Calculated properties

unsaturated bond on a Si atom bonded to three C atoms, close to the interface of SiO$_{2}$ on 4H-SiC(1$\bar{1}$00), 0.3 Å into the 4H-SiC from interface 1, Fermi level at the VBM of 4H-SiC, against H2 molecules by HSE06 hybrid DFT (remark: one site in one model; not checked against measurements) -> formation energy from the H-passivated site (charge +1) 0.02 eV, formation energy from the H-passivated site (charge 0) 1.59 eV, formation energy from the H-passivated site (charge -1) 4.54 eV
Cu in No. 225, S replacing Cu at the coherent twin interface with (111) twin plane by PBEsol on r2SCAN geometries (remark: not checked against measurements) -> segregation energy (on the site nearest the fault plane, negative if bound) -0.072 eV
amorphous In-Ga-Zn oxide (In:Ga:Zn = 1:1:2), Zn atom (bonded to 5 O and 1 H; to 5 O without the defect; 1.86 Å from the defect) at interstitial H (charge -1; as H on metal; nearest metals Zn at 1.7 Å, Zn at 1.9 Å, In at 2.2 Å, Zn at 2.7 Å and Ga at 3.5 Å) by LAK on r2SCAN geometries (remark: such values missed their lab check; a learned potential made the glass; usually not the lowest form at this charge) -> quadrupole coupling C_Q of ⁶⁷Zn 21.9 MHz
the gas-phase dissociative ionization e⁻ + SnF(OH)2 → Sn(OH)2⁺ + F + 2 e⁻ by ωB97M-V//ωB97X-D3(BJ) (remark: not checked against measurements) -> thermochemical threshold energy at 0 K 12.35 eV
In-Ga-O in the amorphous phase (In:Ga at. ratio 3:1), O atom (bonded to 4 In; to 3 In without the defect; 3.94 Å from the defect) at an O vacancy holding one H (charge +1; as H on metal; the missing O was bonded to 4 In; nearest metals In at 2.1 Å, In at 2.2 Å, In at 2.3 Å, In at 3.0 Å and Ga at 3.3 Å) by r2SCAN meta-GGA (remark: such values missed their lab check; a learned potential made the glass) -> quadrupole coupling C_Q of ¹⁷O 3.23 MHz, field-gradient asymmetry η 0.45
aminated monoclinic HfO2(001), with 3.8 bridging NH2 and 3.8 bridging OH per nm², C atom (in C6H18HfN3; bonded to 3 H and N; one of 6 alike) of the adsorbed product of the step N-H* + Hf(NMe2)4 → N-Hf(NMe2)3* + HNMe2, coverage 0.95 per nm² by r2SCAN on r2SCAN+rVV10 geometries (remark: the surface is metastable, as it has a lower form; the product may have lower forms) -> Bader charge of C (ground state) 0.33 e, Bader charge of C (with the core hole, counting its charge) -0.75 e, adsorbate's gain of Bader electrons with the core hole (which overstates the charge transfer) 0.12, range of the initial-state C 1s shifts over the like atoms (highest less lowest) 0.41 eV
gaseous SiCl3(OSiMe3)⁻, doublet, anion of: trichloro(trimethylsiloxy)silane by ωB97X-D3(BJ) -> shortest Si-Cl distance (center to ligand) 2.127 Å, longest Si-Cl distance (center to ligand) 2.308 Å, Si-O distance (center to ligand) 1.645 Å, smallest Cl-Si-Cl angle (at the central atom) 97 degrees, largest Cl-Si-Cl angle (at the central atom) 157 degrees, smallest Cl-Si-O angle (at the central atom) 96 degrees
CH$_{3}$OH(ads) → CH$_{3}$O(ads) + H(ads) on Mo(110) at a PhEt precoverage of 1.7 nm⁻², 1.75 nm² cell, PhEt: ethylbenzene by r2SCAN+rVV10//rev-vdW-DF2 (remark: the same calculation in rev-vdW-DF2 missed its lab check on clean surfaces' barriers; the search may have missed a lower arrangement of the layer; any barrier to entering the layer is left out) -> energy of the transition state relative to the gas-phase reactant -0.56 eV